Relaxed structures from a DFT study of interstitial O near the interface of amorphous La2O3 on amorphous SiO2

They can include metastable forms and reference structures, such as a clean host or a free molecule. Learned potentials proposed many of the starting structures, and made any amorphous part.

A periodic cell (La36O125Si35, charge +2), relaxed in HSE06:
196
Lattice="11 0 0 0 11 0 0 0 26.0342" pbc="T T T"
La 4.924 10.49 0.023
O 4.76 5.77 0.248
O 5.78 8.162 0.242
O 0.954 8.139 0.345
La 1.367 0.865 0.388
O 7.455 10.855 0.581
O 2.771 3.316 0.743
O 10.008 0.428 0.834
La 8.769 2.984 0.796
O 0.19 3.343 0.895
La 10.35 6.372 0.861
O 3.034 10.49 1.06
La 2.829 7.063 1.363
O 6.042 3.137 1.509
O 8.745 4.858 2.237
La 7.333 8.952 2.279
O 5.388 10.611 2.406
O 0.99 6.08 2.518
O 9.474 8.039 2.484
La 6.32 5.216 2.663
O 1.381 0.982 2.922
O 8.641 2.005 2.915
La 2.286 3.952 3.122
O 3.953 5.602 3.13
La 10.181 0.119 3.301
O 2.788 8.356 3.302
La 6.504 1.458 3.377
La 3.166 10.586 3.389
O 6.366 7.403 3.749
La 0.102 7.409 4.2
O 8.034 10.202 4.226
O 6.802 3.852 4.418
La 9.345 3.954 4.428
O 3.441 2.704 4.7
O 0.799 4.159 4.944
La 4.123 7.259 4.896
O 0.171 9.621 4.899
O 10.288 1.725 5.024
O 9.21 6.186 5.529
O 6.241 1.178 5.694
La 1.477 1.824 5.712
La 7.754 8.161 5.652
O 1.713 7.393 6.015
O 2.938 10.771 5.964
La 5.252 3.474 6.128
La 8.636 0.833 6.387
O 4.018 5.533 6.431
O 5.604 8.259 6.575
La 1.304 9.489 6.903
La 1.655 5.261 6.967
La 5.129 10.732 7.347
O 8.804 2.962 7.414
O 10.584 10.979 7.678
O 1.575 2.899 7.751
O 8.709 8.118 7.779
O 6.381 4.803 8.01
La 8.703 5.77 8.042
O 4.929 2.026 8.149
O 7.349 0.091 8.196
La 4.939 6.591 8.484
O 10.961 5.439 8.615
O 3.345 9.172 8.675
La 7.122 2.589 9.08
O 2.954 5.419 9.057
La 10.576 2.914 9.191
La 9.25 9.905 9.259
La 3.21 2.926 9.441
O 4.594 9.25 9.435
O 8.672 4.331 10.04
O 7.119 7.087 10.048
O 9.127 1.349 10.181
La 1.251 6.062 10.567
O 0.225 8.809 10.628
O 1.165 3.695 10.747
O 2.527 1.138 10.835
O 6.11 6.42 10.876
La 2.559 9.75 10.992
O 6.506 2.448 11.426
O 3.098 7.387 11.498
O 8.318 9.842 11.504
O 4.073 3.782 11.581
La 6.296 8.764 11.635
La 8.071 5.262 11.986
La 8.52 1.174 12.286
Si 5.389 3.177 12.337
O 4.842 10.486 12.366
La 1.987 2.546 12.572
O 10.641 6.273 12.657
La 10.194 8.773 12.719
La 4.109 6.036 12.935
O 0.014 1.518 13.069
O 6.017 4.476 13.06
O 1.451 9.744 13.143
O 8.83 3.407 13.237
O 8.09 7.541 13.247
O 4.687 2.045 13.32
O 1.869 5.008 13.271
Si 4.755 0.439 13.65
O 5.644 7.678 13.781
Si 0.508 5.642 13.882
O 9.545 10.706 14.036
O 3.324 0.218 14.396
Si 10.604 0.83 14.488
Si 7.085 7.694 14.526
O 6.081 0.268 14.594
Si 2.023 10.247 14.553
Si 9.396 3.521 14.739
O 10.652 4.566 14.746
O 0.916 6.879 14.916
O 0.892 0.187 15.271
O 9.888 2.071 15.302
O 7.338 9.098 15.309
O 3.472 6.395 15.441
O 2.48 8.942 15.406
O 7.367 6.552 15.641
O 8.18 4.06 15.673
Si 2.176 7.41 15.778
Si 6.689 10.457 15.875
O 5.573 4.784 16.161
Si 7.177 5.122 16.355
Si 4.176 5.436 16.622
O 7.779 0.343 16.682
O 5.457 10.137 16.87
O 3.054 4.326 16.953
O 2.044 7.36 17.387
O 0.949 2.879 17.728
O 7.549 5.127 17.944
O 4.432 6.421 17.871
Si 8.267 1.112 18.019
O 9.873 1.312 18.085
O 7.54 2.551 18.18
Si 2.353 3.528 18.177
Si 3.295 7.444 18.435
Si 5.188 9.855 18.433
O 3.405 2.382 18.592
O 3.896 8.913 18.561
Si 10.727 2.526 18.736
O 9.731 3.802 18.886
Si 8.111 3.91 18.865
O 6.516 9.139 19.067
O 4.849 0.24 19.2
O 7.876 0.306 19.353
O 1.958 4.513 19.409
Si 3.779 1.31 19.737
O 2.823 6.935 19.864
Si 7.604 9.883 20.018
O 2.445 0.539 20.227
O 0.346 2.139 20.192
O 9.042 9.169 20.274
O 7.616 4.044 20.401
Si 2.508 5.513 20.547
Si 1.109 0.982 21.038
O 4.419 2.169 20.962
O 3.87 4.825 21.076
O 0.071 10.764 21.143
O 0.364 8.179 21.222
Si 10.283 9.377 21.321
O 6.815 10.107 21.408
Si 4.418 3.525 21.831
O 1.51 5.9 21.773
Si 7.464 3.806 21.981
Si 1.369 7.456 22.267
O 2.903 8.049 22.295
O 5.89 3.843 22.383
O 1.648 1.511 22.479
O 8.021 2.356 22.485
O 8.164 4.995 22.813
O 9.611 9.383 22.784
Si 6.353 10.023 22.915
O 3.517 3.31 23.168
O 4.813 9.607 23.201
Si 3.891 8.302 23.524
O 6.458 0.475 23.629
Si 2.472 2.159 23.708
O 7.229 8.931 23.715
O 0.851 7.746 23.77
Si 7.602 1.63 23.88
O 4.857 7.08 23.941
Si 8.813 8.668 23.958
O 9.083 7.095 24.09
Si 8.358 5.647 24.273
O 8.871 0.876 24.575
O 1.361 2.94 24.63
O 3.378 1.302 24.741
O 0.967 10.3 24.782
O 7.02 2.672 24.937
O 3.051 8.644 24.885
O 6.933 5.961 25.017
Si 1.347 8.786 24.964
O 9.236 4.831 25.31
Si 5.605 6.825 25.381
O 9.19 9.315 25.393
La 4.906 3.481 25.632
O 1.47 5.458 25.862
Si 8.886 10.851 25.871
Si 1.414 3.884 26.008

A periodic cell (La36O125Si35, charge +2), relaxed in HSE06:
196
Lattice="11 0 0 0 11 0 0 0 26.0342" pbc="T T T"
La 4.963 10.495 0.031
O 4.761 5.788 0.255
O 5.799 8.169 0.267
La 1.381 0.873 0.391
O 0.977 8.159 0.353
O 7.468 10.856 0.596
O 2.783 3.329 0.749
O 10.023 0.44 0.835
La 8.785 2.999 0.79
O 0.204 3.34 0.91
La 10.363 6.408 0.871
O 3.068 10.522 1.059
La 2.837 7.07 1.382
O 6.071 3.179 1.524
O 8.768 4.888 2.239
La 7.327 8.961 2.368
O 5.414 10.645 2.423
O 9.494 8.09 2.478
O 0.985 6.098 2.558
La 6.359 5.26 2.694
O 1.383 0.977 2.938
O 8.653 2.019 2.904
La 2.318 3.946 3.122
O 3.984 5.593 3.146
La 10.182 0.096 3.297
O 2.896 8.376 3.283
La 6.516 1.503 3.371
La 3.201 10.602 3.382
O 6.394 7.449 3.839
La 0.009 7.386 4.243
O 8.041 10.248 4.28
O 6.817 3.87 4.426
La 9.387 3.959 4.396
O 3.474 2.662 4.681
O 0.838 4.08 4.944
La 4.132 7.247 4.906
O 0.188 9.62 4.913
O 10.283 1.685 5.02
O 9.312 6.107 5.521
O 6.248 1.248 5.714
La 1.476 1.778 5.686
La 7.696 8.403 5.899
O 1.71 7.369 6.013
O 2.986 10.725 5.971
La 5.248 3.463 6.111
La 8.613 0.934 6.401
O 4.012 5.504 6.444
O 5.53 8.225 6.647
La 1.675 5.222 6.943
La 1.3 9.463 6.889
La 5.108 10.688 7.31
O 8.821 3.072 7.435
O 7.458 10.333 7.594
O 10.64 0.059 7.703
O 1.613 2.843 7.735
O 9.043 7.998 7.773
La 8.808 5.723 7.942
O 6.386 4.843 8.033
O 5.017 1.99 8.202
La 4.906 6.605 8.514
O 0.004 5.318 8.609
O 3.372 9.129 8.68
La 10.598 2.833 9.139
La 7.094 2.863 9.133
O 2.956 5.362 9.065
La 9.316 9.818 9.177
La 3.224 2.872 9.434
O 4.61 9.269 9.449
O 8.926 1.334 9.989
O 7.118 7.115 10.035
O 8.693 4.366 10.087
La 1.257 5.978 10.557
O 0.235 8.824 10.586
O 1.156 3.625 10.734
O 2.533 1.108 10.839
O 6.131 6.417 10.866
La 2.562 9.721 10.972
O 6.489 2.46 11.437
O 8.328 9.839 11.425
O 3.106 7.357 11.466
O 4.056 3.772 11.585
La 6.305 8.758 11.627
La 8.091 5.297 12.021
La 8.493 1.165 12.177
Si 5.373 3.184 12.353
O 4.867 10.494 12.358
La 1.98 2.517 12.569
O 10.62 6.277 12.648
La 10.19 8.779 12.671
La 4.099 6.038 12.939
O 10.968 1.493 12.986
O 5.999 4.49 13.062
O 1.446 9.711 13.113
O 8.797 3.38 13.213
O 1.842 5 13.241
O 8.083 7.585 13.242
O 4.679 2.046 13.334
Si 4.753 0.435 13.647
O 5.641 7.674 13.783
Si 0.489 5.635 13.868
O 9.499 10.702 13.974
O 3.308 0.202 14.366
Si 10.567 0.818 14.418
Si 7.081 7.705 14.529
Si 2.006 10.232 14.521
O 6.065 0.266 14.606
Si 9.371 3.5 14.711
O 10.621 4.554 14.714
O 0.906 6.856 14.916
O 0.862 0.183 15.2
O 9.888 2.056 15.261
O 7.321 9.095 15.335
O 3.461 6.393 15.438
O 2.451 8.936 15.392
O 7.388 6.537 15.611
O 8.166 4.038 15.659
Si 2.162 7.403 15.776
Si 6.682 10.465 15.887
O 5.572 4.796 16.157
Si 7.181 5.117 16.343
Si 4.176 5.443 16.622
O 7.781 0.353 16.679
O 5.455 10.157 16.891
O 3.059 4.331 16.96
O 2.04 7.366 17.385
O 0.957 2.884 17.73
O 7.557 5.128 17.931
O 4.431 6.436 17.864
Si 8.27 1.119 18.018
O 9.877 1.323 18.077
O 7.543 2.557 18.186
Si 2.359 3.531 18.184
Si 3.291 7.454 18.433
Si 5.188 9.863 18.452
O 3.413 2.386 18.598
O 3.893 8.922 18.564
Si 10.731 2.533 18.735
O 9.737 3.811 18.881
Si 8.117 3.919 18.864
O 6.516 9.142 19.082
O 4.852 0.244 19.226
O 7.882 0.308 19.348
O 1.963 4.516 19.416
Si 3.782 1.32 19.751
O 2.82 6.941 19.86
Si 7.615 9.888 20.022
O 2.446 0.552 20.238
O 0.345 2.148 20.193
O 9.056 9.177 20.273
O 7.628 4.059 20.402
Si 2.512 5.521 20.55
Si 1.111 0.999 21.047
O 4.42 2.184 20.971
O 3.878 4.841 21.075
O 0.379 8.194 21.229
O 0.075 10.779 21.154
Si 10.293 9.387 21.325
O 6.836 10.12 21.416
Si 4.425 3.543 21.837
O 1.516 5.91 21.777
Si 7.473 3.82 21.984
Si 1.381 7.465 22.274
O 2.919 8.049 22.301
O 5.898 3.859 22.382
O 1.651 1.538 22.483
O 8.029 2.369 22.49
O 8.172 5.006 22.822
O 9.613 9.39 22.783
Si 6.363 10.038 22.919
O 3.522 3.337 23.174
O 4.823 9.619 23.194
Si 3.908 8.313 23.528
O 6.462 0.492 23.632
Si 2.48 2.182 23.715
O 7.237 8.953 23.732
O 0.865 7.756 23.778
Si 7.61 1.642 23.886
O 4.882 7.099 23.95
Si 8.821 8.682 23.964
O 9.085 7.109 24.091
Si 8.367 5.659 24.282
O 8.874 0.885 24.585
O 1.367 2.96 24.638
O 3.388 1.324 24.742
O 0.987 10.313 24.78
O 7.029 2.685 24.943
O 3.069 8.655 24.888
O 6.943 5.965 25.032
Si 1.367 8.799 24.968
O 9.255 4.85 25.317
Si 5.619 6.839 25.395
O 9.213 9.328 25.393
La 4.922 3.503 25.649
O 1.468 5.47 25.887
Si 8.896 10.857 25.883
Si 1.42 3.894 26.021

A periodic cell (La36O125Si35, charge +1, net moment 1 μB), relaxed in HSE06:
196
Lattice="11 0 0 0 11 0 0 0 26.0342" pbc="T T T"
La 4.946 10.498 0.063
O 4.733 5.796 0.227
O 5.785 8.172 0.263
La 1.365 0.882 0.404
O 0.971 8.163 0.352
O 7.451 10.856 0.592
O 2.765 3.332 0.743
O 10.006 0.445 0.838
La 8.765 3.011 0.812
O 0.185 3.336 0.893
La 10.344 6.412 0.887
O 3.046 10.529 1.066
La 2.825 7.058 1.396
O 6.063 3.205 1.522
O 8.762 4.89 2.243
La 7.31 8.977 2.401
O 5.392 10.661 2.43
O 9.459 8.074 2.454
O 0.966 6.102 2.562
La 6.358 5.292 2.711
O 1.37 1.01 2.922
O 8.624 2.03 2.913
La 2.316 3.921 3.134
O 3.968 5.59 3.133
La 10.169 0.11 3.313
O 2.918 8.373 3.268
La 6.479 1.537 3.392
La 3.17 10.604 3.411
O 6.374 7.466 3.863
La 10.987 7.399 4.247
O 8.041 10.225 4.303
O 6.789 3.931 4.429
La 9.373 3.952 4.434
O 3.485 2.625 4.655
O 0.24 9.637 4.824
O 0.84 4.044 4.943
La 4.097 7.233 4.926
O 10.262 1.675 5.038
O 9.334 6.075 5.527
O 6.342 1.361 5.692
La 1.464 1.756 5.702
La 7.648 8.427 5.944
O 1.701 7.344 5.969
O 2.997 10.72 5.956
La 5.237 3.448 6.128
La 8.574 0.937 6.429
O 3.982 5.481 6.439
O 5.47 8.206 6.694
La 1.654 5.221 6.937
La 1.307 9.454 6.905
O 8.821 3.104 7.425
La 5.005 10.532 7.522
O 7.429 10.281 7.576
O 10.64 0.051 7.7
O 1.608 2.845 7.727
O 9.064 7.992 7.747
La 8.793 5.715 7.96
O 6.37 4.85 8.064
O 5.014 1.963 8.227
O 10.991 5.318 8.611
La 4.882 6.624 8.57
O 3.047 9.304 8.557
La 10.591 2.839 9.141
La 7.082 2.855 9.131
O 2.94 5.379 9.055
La 9.335 9.795 9.168
La 3.225 2.88 9.423
O 4.959 9.173 9.639
O 8.914 1.32 9.95
O 8.715 4.32 10.093
O 7.285 7.027 10.116
La 1.24 6.007 10.546
O 0.221 8.736 10.573
O 1.159 3.627 10.733
O 2.57 1.115 10.827
O 6.177 6.399 10.842
La 2.665 9.699 10.89
O 6.499 2.441 11.439
O 3.13 7.32 11.436
O 8.382 9.847 11.415
O 4.082 3.774 11.57
La 6.312 8.775 11.553
La 8.105 5.306 12.009
La 8.51 1.156 12.151
Si 5.388 3.178 12.35
O 4.872 10.492 12.385
La 1.995 2.504 12.55
O 10.658 6.257 12.642
La 10.219 8.771 12.651
La 4.124 6.029 12.925
O 10.974 1.496 12.979
O 6.016 4.477 13.067
O 1.481 9.721 13.073
O 8.805 3.372 13.214
O 4.68 2.052 13.336
O 1.874 4.978 13.268
O 8.148 7.552 13.275
Si 4.755 0.442 13.658
O 5.672 7.649 13.76
Si 0.514 5.618 13.869
O 9.495 10.708 13.966
O 3.311 0.219 14.385
Si 10.57 0.816 14.407
Si 7.104 7.697 14.514
Si 2.016 10.232 14.489
O 6.062 0.29 14.629
Si 9.382 3.496 14.706
O 10.632 4.55 14.718
O 0.921 6.845 14.917
O 0.861 0.164 15.182
O 9.902 2.055 15.263
O 7.32 9.097 15.32
O 3.482 6.398 15.438
O 2.463 8.935 15.367
O 7.381 6.549 15.634
O 8.181 4.043 15.663
Si 2.177 7.406 15.761
Si 6.688 10.461 15.881
O 5.581 4.786 16.168
Si 7.191 5.119 16.342
Si 4.188 5.447 16.619
O 7.789 0.341 16.683
O 5.466 10.145 16.895
O 3.064 4.341 16.965
O 2.053 7.38 17.373
O 0.961 2.885 17.728
O 7.564 5.126 17.935
O 4.44 6.438 17.866
Si 8.278 1.115 18.013
O 9.884 1.32 18.077
O 7.551 2.553 18.182
Si 2.362 3.537 18.181
Si 3.297 7.456 18.427
Si 5.194 9.863 18.453
O 3.414 2.39 18.596
O 3.899 8.924 18.576
Si 10.736 2.531 18.732
O 9.742 3.808 18.883
Si 8.121 3.915 18.862
O 6.518 9.145 19.094
O 4.856 0.249 19.22
O 7.89 0.312 19.349
O 1.958 4.514 19.418
Si 3.785 1.322 19.748
O 2.814 6.941 19.851
Si 7.616 9.897 20.028
O 2.45 0.552 20.233
O 0.349 2.145 20.19
O 9.054 9.179 20.275
O 7.631 4.052 20.401
Si 2.51 5.524 20.547
Si 1.115 0.997 21.047
O 4.421 2.187 20.967
O 3.877 4.844 21.069
O 0.369 8.19 21.229
O 0.081 10.775 21.15
Si 10.29 9.388 21.329
O 6.842 10.145 21.42
Si 4.421 3.545 21.835
O 1.515 5.913 21.775
Si 7.472 3.821 21.984
Si 1.376 7.469 22.276
O 2.91 8.059 22.291
O 5.895 3.863 22.373
O 1.653 1.536 22.48
O 8.025 2.371 22.493
O 8.167 5.011 22.816
O 9.608 9.399 22.784
Si 6.353 10.057 22.919
O 3.514 3.339 23.165
O 4.811 9.634 23.165
Si 3.899 8.332 23.518
O 6.444 0.51 23.631
Si 2.475 2.185 23.717
O 7.226 8.971 23.728
O 0.861 7.762 23.777
Si 7.6 1.65 23.892
O 4.877 7.12 23.934
Si 8.809 8.693 23.964
O 9.066 7.118 24.073
Si 8.353 5.668 24.28
O 8.859 0.882 24.582
O 1.357 2.968 24.626
O 3.382 1.33 24.743
O 0.974 10.319 24.778
O 7.021 2.699 24.942
O 3.062 8.673 24.876
O 6.924 5.973 25.017
Si 1.36 8.808 24.971
O 9.237 4.862 25.316
Si 5.602 6.849 25.385
O 9.204 9.333 25.391
La 4.911 3.511 25.666
O 1.449 5.472 25.878
Si 8.88 10.86 25.888
Si 1.402 3.899 26.014

A periodic cell (La36O125Si35), relaxed in HSE06:
196
Lattice="11 0 0 0 11 0 0 0 26.0342" pbc="T T T"
O 4.71 5.753 0.237
La 4.886 10.417 0.195
O 5.774 8.123 0.313
La 1.316 0.906 0.397
O 0.929 8.139 0.405
O 7.399 10.84 0.647
O 2.657 3.382 0.75
O 9.96 0.46 0.825
La 8.678 3.048 0.797
O 0.072 3.32 0.845
La 10.235 6.434 0.93
O 2.957 10.538 1.122
La 2.726 6.873 1.445
O 5.889 3.138 1.547
O 8.607 4.946 2.188
O 9.519 8.152 2.527
La 7.295 8.954 2.485
O 5.321 10.542 2.487
O 0.796 5.994 2.606
La 6.174 5.282 2.738
O 8.514 2.037 2.84
O 1.299 1.175 2.853
La 2.236 3.726 3.206
O 3.835 5.505 3.151
La 10.099 0.202 3.273
O 2.575 8.231 3.28
La 6.381 1.504 3.37
La 2.926 10.511 3.493
O 6.283 7.46 3.866
La 0.189 7.568 4.176
O 8.09 10.199 4.345
O 6.715 3.934 4.423
La 9.276 4.076 4.408
O 0.628 9.993 4.723
O 3.358 2.443 4.769
O 10.08 1.752 4.977
O 0.782 3.939 5.023
La 4.041 7.397 5.046
O 9.307 6.115 5.503
O 6.305 1.391 5.635
La 1.178 1.724 5.808
O 3.45 9.831 5.772
La 7.695 8.355 5.997
La 5.162 3.424 6.136
O 1.653 7.34 6.075
La 8.459 0.979 6.42
O 3.981 5.511 6.406
O 5.571 8.037 6.851
La 1.369 9.494 6.931
La 1.687 5.155 6.953
O 8.859 3.136 7.45
O 7.488 10.218 7.546
O 10.635 0.223 7.551
La 4.974 10.372 7.599
O 9.217 8.008 7.711
O 1.557 2.794 7.767
O 6.45 4.84 8.006
La 8.874 5.714 7.985
O 5.069 2.005 8.204
O 2.745 10.445 8.461
O 0.049 5.274 8.638
La 4.965 6.483 8.612
O 2.997 5.199 9.018
La 7.079 2.884 9.133
La 9.415 9.848 9.085
La 10.548 2.787 9.187
La 3.195 2.619 9.437
O 4.955 9.088 9.698
O 8.812 1.284 9.935
O 8.79 4.318 10.098
O 7.39 6.968 10.077
O 0.331 8.833 10.382
La 1.354 5.813 10.548
La 2.64 9.688 10.637
O 1.22 3.477 10.746
O 6.296 6.315 10.8
O 2.781 1.041 11.088
O 3.166 7.229 11.301
O 8.529 9.767 11.314
O 6.532 2.628 11.43
La 6.384 8.76 11.422
O 4.059 3.794 11.596
La 8.154 5.26 12.018
La 8.333 1.026 12.137
Si 5.397 3.278 12.366
O 5.924 10.899 12.442
La 10.3 8.746 12.523
La 2.052 2.463 12.639
O 10.709 6.256 12.597
O 10.918 1.52 12.77
La 4.134 6.086 12.907
O 1.568 9.594 12.918
O 5.998 4.587 13.094
O 8.747 3.291 13.222
O 1.898 4.976 13.269
O 8.214 7.543 13.272
O 4.789 2.143 13.415
Si 5.114 0.553 13.65
O 5.704 7.699 13.696
Si 0.533 5.623 13.845
O 9.692 10.622 13.949
O 3.651 10.904 13.973
Si 10.694 0.836 14.221
Si 2.205 10.2 14.24
Si 7.132 7.72 14.463
Si 9.398 3.452 14.672
O 10.614 4.553 14.655
O 1.195 0.383 14.806
O 6.112 0.502 14.935
O 0.943 6.842 14.909
O 10.028 2.025 15.174
O 2.468 8.976 15.292
O 7.311 9.131 15.272
O 3.504 6.439 15.442
O 7.374 6.556 15.599
O 8.219 4.026 15.664
Si 2.194 7.453 15.727
Si 6.722 10.443 15.983
O 5.59 4.803 16.184
Si 7.213 5.12 16.31
Si 4.2 5.479 16.62
O 7.861 0.202 16.85
O 3.066 4.378 16.971
O 5.486 10.042 16.951
O 2.067 7.471 17.341
O 0.962 2.901 17.724
O 7.578 5.118 17.912
O 4.425 6.466 17.879
Si 8.313 1.09 18.106
O 9.916 1.314 18.123
O 7.577 2.532 18.186
Si 2.365 3.553 18.173
Si 3.277 7.483 18.433
Si 5.2 9.854 18.514
O 3.409 2.391 18.57
Si 10.751 2.55 18.746
O 3.9 8.93 18.678
O 9.748 3.818 18.889
Si 8.124 3.912 18.852
O 4.861 0.271 19.226
O 6.534 9.175 19.168
O 1.949 4.503 19.427
O 7.927 0.364 19.488
Si 3.777 1.34 19.739
O 2.732 6.948 19.828
Si 7.613 9.929 20.114
O 2.446 0.565 20.232
O 0.363 2.17 20.205
O 9.036 9.181 20.343
O 7.621 4.043 20.388
Si 2.472 5.538 20.549
O 4.395 2.227 20.948
Si 1.112 1.005 21.052
O 3.856 4.889 21.068
O 0.077 10.783 21.154
O 0.34 8.198 21.29
Si 10.277 9.408 21.385
O 6.807 10.169 21.484
Si 4.393 3.58 21.826
O 1.476 5.909 21.78
Si 7.447 3.824 21.976
Si 1.343 7.454 22.324
O 2.879 8.033 22.329
O 5.869 3.89 22.352
O 1.634 1.538 22.488
O 7.973 2.371 22.504
O 8.148 5.017 22.795
O 9.587 9.458 22.835
Si 6.288 10.086 22.974
O 3.475 3.366 23.145
O 4.756 9.63 23.19
Si 3.861 8.323 23.561
O 6.345 0.551 23.657
Si 2.429 2.227 23.719
O 0.836 7.731 23.826
O 7.185 9.022 23.782
Si 7.527 1.665 23.908
O 4.847 7.117 23.967
O 9.014 7.145 24.022
Si 8.768 8.723 23.989
Si 8.327 5.686 24.258
O 8.763 0.862 24.598
O 1.301 3.021 24.596
O 3.323 1.389 24.764
O 0.942 10.287 24.803
O 6.971 2.738 24.944
O 3.031 8.652 24.924
O 6.903 5.978 25.002
Si 1.328 8.78 25.031
O 9.223 4.891 25.287
Si 5.577 6.821 25.413
O 9.157 9.325 25.434
La 4.814 3.454 25.682
O 1.323 5.494 25.882
Si 8.814 10.856 25.918
Si 1.294 3.92 26.009

A periodic cell (La36O125Si35), relaxed in HSE06:
196
Lattice="11 0 0 0 11 0 0 0 26.0342" pbc="T T T"
O 4.673 5.795 0.182
O 5.697 8.178 0.193
O 0.927 8.154 0.293
La 1.276 0.835 0.404
O 7.38 10.84 0.487
O 9.927 0.399 0.848
La 8.733 3.007 0.846
O 2.743 3.292 0.773
O 0.157 3.306 0.871
La 10.325 6.412 0.9
O 2.956 10.431 0.996
La 2.815 7.158 1.387
O 6.095 3.232 1.507
La 7.232 8.98 2.248
O 8.772 4.865 2.291
O 5.33 10.703 2.296
O 9.372 8.034 2.431
O 0.989 6.15 2.508
La 6.35 5.287 2.744
O 1.247 0.845 2.834
O 8.632 2.023 2.936
La 2.301 4.062 3.139
O 3.951 5.676 3.113
O 2.841 8.423 3.297
La 3.152 10.654 3.344
La 10.074 0.045 3.352
La 6.485 1.457 3.421
O 6.354 7.468 3.807
O 7.817 10.335 4.042
La 10.976 7.292 4.306
O 6.793 3.945 4.448
La 9.304 3.892 4.493
O 3.441 2.707 4.635
O 0.755 4.25 4.915
O 10.281 1.681 5.03
La 4.113 7.337 4.96
O 10.351 9.358 5.124
O 9.15 6.207 5.532
O 6.388 1.38 5.686
La 1.468 1.872 5.708
La 7.86 8.269 5.652
O 2.485 10.76 5.652
O 1.677 7.415 5.98
La 5.274 3.452 6.181
La 8.606 0.819 6.432
O 4.044 5.564 6.423
O 5.542 8.344 6.665
La 1.709 5.298 6.995
La 1.138 9.532 6.989
O 8.838 2.97 7.397
O 1.621 2.94 7.74
O 10.524 0.127 7.79
O 8.646 8.117 7.803
La 5.064 10.434 7.842
O 6.412 4.783 8.045
La 8.709 5.758 8.085
O 4.963 2.017 8.223
O 7.358 0.097 8.293
O 2.792 9.909 8.537
O 10.982 5.455 8.589
La 5.016 6.601 8.58
La 7.14 2.56 9.107
O 2.985 5.472 9.053
La 10.6 2.859 9.174
La 9.242 9.903 9.309
La 3.235 2.919 9.454
O 5.126 9.018 9.711
O 8.738 4.279 10.046
O 9.15 1.341 10.229
O 7.309 6.924 10.162
La 1.224 6.097 10.554
O 0.156 8.595 10.594
O 1.179 3.677 10.746
La 2.775 9.744 10.801
O 2.653 1.177 10.899
O 6.194 6.32 10.891
O 6.553 2.449 11.458
O 3.114 7.34 11.453
O 8.434 9.841 11.542
O 4.135 3.8 11.588
La 6.352 8.748 11.577
La 8.13 5.232 11.996
La 8.547 1.14 12.32
Si 5.434 3.183 12.361
O 4.926 10.511 12.356
La 2.019 2.532 12.572
O 10.695 6.206 12.665
La 10.272 8.733 12.7
La 4.158 6.031 12.885
O 0.033 1.51 13.084
O 6.064 4.462 13.111
O 1.52 9.758 13.066
O 4.723 2.057 13.346
O 8.866 3.376 13.285
O 1.935 4.971 13.32
O 8.2 7.474 13.32
Si 4.807 0.445 13.636
O 5.702 7.618 13.795
Si 0.562 5.596 13.893
O 9.589 10.68 14.077
O 3.391 0.196 14.399
Si 10.652 0.805 14.496
Si 7.139 7.662 14.531
Si 2.08 10.23 14.48
O 6.135 0.285 14.593
Si 9.45 3.492 14.771
O 10.707 4.535 14.783
O 0.951 6.853 14.917
O 0.961 0.159 15.245
O 9.95 2.046 15.343
O 2.527 8.916 15.345
O 7.357 9.078 15.321
O 3.519 6.375 15.434
O 8.243 4.046 15.722
O 7.395 6.548 15.694
Si 2.223 7.396 15.743
Si 6.723 10.448 15.857
O 5.616 4.747 16.186
Si 7.22 5.108 16.37
Si 4.216 5.415 16.605
O 7.808 0.327 16.688
O 3.087 4.307 16.943
O 5.477 10.154 16.855
O 2.081 7.363 17.356
O 0.971 2.857 17.719
O 4.459 6.398 17.864
Si 8.288 1.106 18.014
O 7.576 5.125 17.968
O 9.895 1.293 18.105
O 7.571 2.549 18.178
Si 2.373 3.515 18.158
Si 3.323 7.429 18.408
Si 5.205 9.853 18.408
O 3.924 8.899 18.542
O 3.417 2.368 18.593
Si 10.753 2.513 18.734
O 9.763 3.792 18.887
Si 8.142 3.904 18.869
O 6.535 9.135 19.037
O 4.856 0.225 19.196
O 7.874 0.317 19.352
O 1.962 4.508 19.38
Si 3.788 1.295 19.737
O 2.839 6.922 19.834
Si 7.611 9.884 19.995
O 2.456 0.522 20.229
O 0.374 2.134 20.192
O 9.054 9.175 20.232
O 7.652 4.038 20.405
Si 2.511 5.505 20.52
Si 1.124 0.973 21.045
O 4.426 2.155 20.959
O 3.86 4.806 21.059
O 0.078 10.759 21.138
O 0.347 8.17 21.177
Si 10.278 9.374 21.298
O 6.822 10.096 21.381
O 1.5 5.897 21.732
Si 4.416 3.514 21.829
Si 7.469 3.804 21.983
Si 1.353 7.453 22.228
O 2.878 8.06 22.233
O 5.89 3.852 22.349
O 1.658 1.506 22.48
O 8.018 2.353 22.48
O 9.583 9.371 22.745
O 8.158 4.989 22.823
Si 6.336 10.03 22.883
O 4.789 9.619 23.117
O 3.517 3.302 23.16
Si 3.865 8.323 23.465
O 6.437 0.486 23.58
Si 2.474 2.156 23.723
O 0.831 7.743 23.724
O 7.202 8.937 23.687
Si 7.582 1.631 23.876
O 4.829 7.099 23.874
Si 8.785 8.67 23.932
O 9.049 7.098 24.05
Si 8.32 5.66 24.283
O 8.855 0.868 24.547
O 1.364 2.943 24.628
O 3.379 1.292 24.739
O 0.915 10.306 24.716
O 3.019 8.673 24.81
O 6.987 2.67 24.923
Si 1.318 8.8 24.916
O 6.879 5.986 24.984
O 9.181 4.865 25.344
Si 5.539 6.84 25.336
O 9.171 9.316 25.357
La 4.895 3.505 25.704
Si 8.835 10.844 25.848
O 1.448 5.443 25.879
Si 1.395 3.872 26.024
La 4.856 10.524 26.014
